Computed values

compound, space group, system, method, remark, result
SeTeZr, Cm, -, MACE-MPA-0 (machine-learned potential), -, heat of formation -1.0 eV atom⁻¹
Zr2PtGe2, C2/m, -, DFT-PBEsol, -, electronic density of states near the Fermi level (within about 0.2 eV) 0.477 states/eV per atom
Li₂N₅Ta₃, C2/m, -, DFT-r2SCAN, -, unit-cell edge length a 9.817 Å; cell parameter along the b axis 4.196 Å; lattice constant c 9.632 Å; angle between the a and c axes of the conventional cell 91.06 deg
TiNbCo6, P-6m2, "W substituting for Nb, 1 in 6", optPBE-vdW, -, electronic density of states near the Fermi level (within about 0.4 eV) 1.265 states/eV per atom
Ca₂CuO₃, Immm, "Y substituting for Ca, 10% Y", DFT-r2SCAN, -, electronic density of states near the Fermi level (within about 0.4 eV) 0.174 states/eV per atom
PdRhSc₂, P4/mmm, -, DFT-PBEsol, -, lowest optical-branch frequency at the BZ center (negative for an imaginary mode) 100.5 1/cm
CeNi2As2, P4/nmm, -, optPBE-vdW, doubtful: it includes the strain energy of another functional's geometry, heat of formation -0.8 eV atom⁻¹
HfSn3S7Te, P3m1, -, GAM, -, electronic density of states near the Fermi level (within about 0.4 eV) 0.149 states/eV per atom
Ag₈Al₄Y, C2/m, "Zn substituting for Al, 1 in 8", PET-OMat-S (machine-learned potential), -, substitution energy 0.2 eV
N₄TaTi₄V₃, I4mm, -, PBEsol+DMFT, -, largest screened d-shell local moment in the paramagnetic phase 0.228 μ_B; largest unscreened (instantaneous) d-shell local moment 1.882 μ_B; quasiparticle mass enhancement 1/Z 1.251
TaNb3C2N2, P-6m2, -, r2SCAN+SOC, doubtful: it includes the strain energy of another functional's geometry, heat of formation -1.0 eV atom⁻¹
Sr3CoC3N3, P63/m, "(0001) surface, 10.7 Å film", r2SCAN+rVV10, -, surface energy γ 0.8 J/m^2